hydroxylated monoclinic HfO2(001), with 7.6 bridging OH per nm², then modified (OH replaced by Br: 0.9 per nm²), recoil ejection of HfBr from the surface, HfBr recoiling as a unit along the outward normal, bound to the surface by 6 Hf–O bonds, its Hf initially 2.44 Å below the uppermost atom, 1.06 nm² supercell at 0 K by r2SCAN molecular dynamics (remark: not checked against measurements; may be off, as the trajectory didn't conserve energy well; it passes close to another atom; the threshold for a recoil of one of its atoms alone could be quite different) => minimum recoil energy for the Hf to leave as HfBr(OH)3 16.6 eV